crystal  space group  functional  remark  result
B₂CSe  No. 122  HSE06 hybrid DFT  -  volume 10 Å³ per atom
Mg₅Pt₃  No. 65  r2SCAN+SOC  doubtful: it includes the strain energy of another functional's geometry  formation energy -0.7 eV per atom